r²SCAN predicts that a neutral vacancy on the Pt sublattice (site 3 of 3) in Pt<sub>4</sub>Th<sub>3</sub> (R-3) (28 atoms per supercell) has a DOS near E<sub>F</sub> (about ±0.4 eV) of 0.655 states/eV per atom. GGA-PBEsol gives a neutral vacancy on the Ge sublattice in Ge<sub>2</sub>PTi<sub>3</sub>Zr<sub>3</sub> (P-62m) (27-atom supercell, referenced to the pure elements) a formation energy of 4.44 eV. GGA-PBEsol predicts that SiTi<sub>2</sub> (P-62m) has a V/N of 15.4 Å³/atom. GGA-PBEsol predicts that a neutral vacancy on the S sublattice (site 2 of 4) in a sheet of Pt<sub>3</sub>S<sub>8</sub>Sn (36 atoms per supercell) (remark: doubtful) has an IP of 5.97 eV. DD-RSH-CAM predicts that neutral antisite Se on the Mg sublattice (site 1 of 3) in Mg<sub>3</sub>S<sub>2</sub>Se (Cc) (48 atoms per supercell) has a computed largest E<sub>g</sub> near the Fermi energy of 3.342 eV and a computed E<sub>gap</sub> (HOMO-LUMO) of 3.342 eV. HSE predicts that Rb<sub>2</sub>S<sub>3</sub>Si (C2/m) has a computed largest E<sub>g</sub> near the Fermi energy of 3.929 eV and a computed E<sub>gap</sub> (HOMO-LUMO) of 3.929 eV. SCAN predicts that MgCd3Se4 (P-43m) has an electron band mass of 0.13 m0. rev-vdW-DF2 gives the Au<sub>2</sub>Ca<sub>2</sub>PSb (11-20) surface (P3m1) (film 6.7 angstroms in thickness) (remark: doubtful: it includes the strain energy of another functional's geometry) a surface energy γ of 0.63 J/m^2. optB86b-vdW predicts that HfS<sub>4</sub>Se<sub>2</sub>Sn<sub>2</sub> (C2/m) (remark: doubtful: it includes the strain energy of another functional's geometry) has a formation energy of -0.80 eV atom⁻¹. GGA-PBEsol predicts that the (110) surface of IrRh4Al5 (P4/mmm) (8.4 Å film) has an electron work function of 4.99 eV. HSE12s gives the (100) surface of LaPtPdGa2 (P4/nmm) (4.3 Å film) (remark: doubtful: it includes the strain energy of another functional's geometry) a surface energy γ of 1.17 J/m^2. optB88-vdW predicts that a vanadium dopant on an Y site (site 1 of 2) in C-type O<sub>3</sub>Y<sub>2</sub> (substituted fraction x = 1/16) has a total spin moment m<sub>s</sub> of the cell of 2 Bohr magnetons and a max. atomic spin moment m<sub>s</sub> of 1.869 Bohr magnetons. GGA-PBEsol gives the Cu<sub>2</sub>Sc<sub>2</sub>Sn (100) surface (Cmmm) (film 8.3 angstroms in thickness) an electron work function of 4.14 eV. r2SCAN+rVV10 gives Co<sub>4</sub>Fe (I4/m) a computed band gap of 0.00 eV. vdW-DF2 gives the Se<sub>5</sub>Y<sub>6</sub>Zn (010) surface (C2/m) (film 6.1 angstroms in thickness) (remark: doubtful: it includes the strain energy of another functional's geometry) a surface energy γ of 0.79 J/m^2. DFT-LDA predicts that CoO<sub>2</sub> (R-3m) has a DOS near E<sub>F</sub> (about ±0.2 eV) of 0.886 states/eV per atom, an average band velocity magnitude at E<sub>F</sub> of 1.516 10⁵ m/s, a spin polarization P close to the Fermi level of -45.58 % and a max. atomic spin moment m<sub>s</sub> of 0.573 Bohr magnetons. SCAN predicts that P substituting for Si (site 7 of 10) in Sn2Si5 (P1) (1 in 20) has a DOS near E<sub>F</sub> (about ±0.4 eV) of 0.189 states/eV per atom. HSE gives a Cu dopant on an Ag site in AgBC<sub>4</sub>N<sub>4</sub> (P-43m) (substituted fraction x = 1/4) a computed largest E<sub>g</sub> near the Fermi energy of 4.981 eV and a computed E<sub>gap</sub> (HOMO-LUMO) of 4.981 eV. r2SCAN+SOC predicts that the C<sub>2</sub>SbSc<sub>4</sub>Te (11-20) surface (P-6m2) (film 6.9 angstroms in thickness) has an IP of 4.18 eV. SevenNet-l3i5 (machine-learned potential) predicts that a neutral Co interstitial in rock-salt InN (Fm-3m) (32-atom cell, from the pure elements) has a formation energy of 2.66 eV. HSE gives a (100) film of Fe<sub>2</sub>O<sub>3</sub> (~10 Å thick, outermost Fe replaced by Co) a magnetic moment per atom of 0.53 Bohr magnetons per atom. r2SCAN+D3(BJ) gives a neutral Ge interstitial in GeLa<sub>8</sub>S<sub>3</sub>Se<sub>4</sub> (R-3m) (32 atoms per supercell) a DOS near E<sub>F</sub> (about ±0.4 eV) of 0.444 states/eV per atom. HSE gives the CaF<sub>4</sub>Mg (010) surface (C2/c) (film 10.8 angstroms in thickness) an electron affinity (EA) of 1.94 eV. GGA-PBEsol predicts that As<sub>4</sub>GaIn<sub>5</sub>N<sub>2</sub> (Cm) has a V/N of 22.5 Å³/atom. BEEF-vdW predicts that a Te dopant on a Se site in Pd<sub>3</sub>Se<sub>4</sub> (I4<sub>1</sub>/amd) (substituted fraction x = 1/16) has a DOS near E<sub>F</sub> (about ±0.4 eV) of 0.568 states/eV per atom. HSE gives the β-Si<sub>2</sub>U (11-20) surface (P6/mmm) (film 8.0 angstroms in thickness) (remark: doubtful: the cells may be in different spin or electronic states, so their differences needn't come from the stated change) a DOS near E<sub>F</sub> (about ±0.2 eV) of 0.445 states/eV per atom, a spin polarization P close to the Fermi level of -20.74 % and a max. atomic spin moment m<sub>s</sub> of 2.188 Bohr magnetons. EAM (force field) gives the Mo<sub>6</sub>Ta (11-20) surface (R-3) (film 5.9 angstroms in thickness) a surface energy γ of 2.35 J/m^2. r2SCAN+SOC predicts that a neutral Sn interstitial in Ag<sub>12</sub>InSn<sub>3</sub> (P4/mmm) (32-atom supercell, referenced to the pure elements) (remark: doubtful: it includes the strain energy of another functional's geometry) has a formation energy of 2.87 eV. vdW-DF2 predicts that the (100) surface of HfNiSi3 (Cmmm) (7.7 Å film) (remark: doubtful: it includes the strain energy of another functional's geometry) has a surface energy γ of 0.84 J/m^2. r²SCAN predicts that Heusler AlPd<sub>2</sub>Ti (Fm-3m) has a DOS near E<sub>F</sub> (about ±0.2 eV) of 0.796 states/eV per atom and an average band velocity magnitude at E<sub>F</sub> of 3.252 10⁵ m/s. MACE-MPA-0 (machine-learned potential) predicts that the CuNi<sub>2</sub>Ru (110) surface (P4/mmm) (film 7.3 angstroms in thickness) has a surface energy γ of 2.14 J/m^2. GGA-PBEsol gives a Zr dopant on a Sc site (next to 1 Co and 7 Ir) in CoIr<sub>2</sub>Sc<sub>3</sub> (P-3m1) (5.56% Zr substitution) (remark: doubtful) a total spin moment m<sub>s</sub> of the cell of 2.394 Bohr magnetons.